DFT results

- Ba2Ir5B4 (Fmmm, No. 69): r2SCAN orbital-resolved DOS at E_F for Ba 5d (eV⁻¹ per Ba atom) 0.20, orbital-resolved DOS at E_F for Ir 5d (eV⁻¹ per Ir atom) 0.35, orbital-resolved DOS at E_F for B 2p (eV⁻¹ per B atom) 0.33
- CaYMg14 (P4/mmm, No. 123): r2SCAN orbital-resolved DOS at E_F for Ca 3d (eV⁻¹ per Ca atom) 0.76, orbital-resolved DOS at E_F for Y 4d (eV⁻¹ per Y atom) 1.17
- YZnAl2 (Cmcm, No. 63): r2SCAN orbital-resolved DOS at E_F for Y 4d (eV⁻¹ per Y atom) 0.70, orbital-resolved DOS at E_F for Zn 3d (eV⁻¹ per Zn atom) 0.012, orbital-resolved DOS at E_F for Al 3p (eV⁻¹ per Al atom) 0.19
- YSc2SiC (P4/mmm): r2SCAN orbital-resolved DOS at E_F for Y 4d (eV⁻¹ per Y atom) 0.56, orbital-resolved DOS at E_F for Sc 3d (eV⁻¹ per Sc atom) 0.77, orbital-resolved DOS at E_F for Si 3p (eV⁻¹ per Si atom) 0.015, orbital-resolved DOS at E_F for C 2p (eV⁻¹ per C atom) 0.032
- Hf2Se3 (P21/m): r2SCAN orbital-resolved DOS at E_F for Hf 5d (eV⁻¹ per Hf atom) 0.23, orbital-resolved DOS at E_F for Se 4p (eV⁻¹ per Se atom) 0.024
- NbTcSi (P-62m, No. 189): r2SCAN orbital-resolved DOS at E_F for Nb 4d (eV⁻¹ per Nb atom) 1.16, orbital-resolved DOS at E_F for Tc 4d (eV⁻¹ per Tc atom) 1.01, orbital-resolved DOS at E_F for Si 3p (eV⁻¹ per Si atom) 0.083
- Sr6Mg5In (Cmmm, No. 65): r2SCAN orbital-resolved DOS at E_F for Sr 4d (eV⁻¹ per Sr atom) 0.89, orbital-resolved DOS at E_F for In 5s (eV⁻¹ per In atom) 0.027, orbital-resolved DOS at E_F for In 5p (eV⁻¹ per In atom) 1.10
- Nb2AlB6 (P6/mmm): r2SCAN orbital-resolved DOS at E_F for Nb 4d (eV⁻¹ per Nb atom) 0.84, orbital-resolved DOS at E_F for Al 3p (eV⁻¹ per Al atom) 0.033, orbital-resolved DOS at E_F for B 2p (eV⁻¹ per B atom) 0.11